DFT results

transition-state theory on r²SCAN+rVV10 gives the reaction O-[C3H9Si]* + Hf(MeCp)2Me(OMe) → O-Hf(MeCp)2(OMe)* + [C3H9Si]Me (Hf(MeCp)2Me(OMe) = methoxo(methyl)bis(methylcyclopentadienyl)hafnium) at a full inhibitor layer of (dimethylamino)trimethylsilane (bound by SiMe3(NMe2) + H* → SiC3H9* + C2H7N; 2.8 per nm²), less one molecule per cell, on non-crystalline SiO2 with 4.1 surface OH groups per square nanometer (A = 1.45 nm², P = 10 Pa) (remark: not checked against measurements; a spectator ligand has slipped on or left its metal; an unconfirmed saddle; one patch of a glass that a learned potential made; the separated products may be too high; the slab has a lower form; with estimated vibrations) a log10(r_net / s⁻¹) per site at 150 °C, competing reactions neglected of -21.4, a log10(r_net / s⁻¹) per site at 250 °C, competing reactions neglected of -18.1 and a log10(r_net / s⁻¹) per site at 350 °C, competing reactions neglected of -15.9.
transition-state theory on ωB97M-V//r²SCAN+rVV10 gives the reaction Mo(CO)5* + H2 → Mo(CO)5(H2) (which leaves the surface) on amorphous Si3N4 with 4.3 NH2 and 4.3 NH per nm², carrying the product of Mo(CO)6 → Mo(CO)5* + CO (1.16 nm² cell, gas at 10 Pa) (remark: not checked against measurements; its edge-sharing tetrahedra may be unusually reactive; one patch of a glass that a learned potential made; the slab has a lower form) a log10(r_net / s⁻¹) per site at 150 °C, competing reactions neglected of -7.4, a log10(r_net / s⁻¹) per site at 250 °C, competing reactions neglected of -5.3, a log10(r_net / s⁻¹) per site at 350 °C, competing reactions neglected of -3.8 and a log10(r_net / s⁻¹) per site at 450 °C, competing reactions neglected of -2.7.
transition-state theory on HSE06-D3(BJ)//r²SCAN+rVV10 predicts that the reaction O-H* + WCl5 → O-WCl4* + HCl at a full inhibitor layer of aniline (bound by aniline + OH* → C6H6N* + H2O; 4.5 per nm²), less one molecule per cell, on non-crystalline Al2O3 with 7.2 surface OH groups per square nanometer (A = 1.11 nm², P = 10 Pa) (remark: not checked against measurements; a surface atom is drawn up, over an unknown barrier; an unconfirmed saddle; one patch of a glass that a learned potential made; the slab has a lower form; with estimated vibrations) has a log10(r_net / s⁻¹) per site at 250 °C, competing reactions neglected of -12.3, a log10(r_net / s⁻¹) per site at 400 °C, competing reactions neglected of -9.7 and a log10(r_net / s⁻¹) per site at 550 °C, competing reactions neglected of -8.0.
transition-state theory on r²SCAN+rVV10 gives the reaction HfCp(NMe2)3 → C11H22HfN3* + H* (by C-H scission; HfCp(NMe2)3 = (cyclopentadienyl)tris(dimethylamido)hafnium) at a full inhibitor layer of pyridine (bound by pyridine → pyridine*; 2.5 per nm²), less one molecule per cell, on bare Ru(0001) (1.57 nm² cell, gas at 10 Pa) (remark: not checked against measurements; assumes that the H is carried off; with estimated vibrations) a log10(r_net / s⁻¹) per site at 150 °C, competing reactions neglected of 4.1, a log10(r_net / s⁻¹) per site at 250 °C, competing reactions neglected of 4.1 and a log10(r_net / s⁻¹) per site at 350 °C, competing reactions neglected of 4.0.